First-principles data

## V$_3$SiC$_2$ [No. 194], interstitial iron atom
r2SCAN results
remark: with the framework broken
binding energy (BE) of one additional Fe atom: -1.21 eV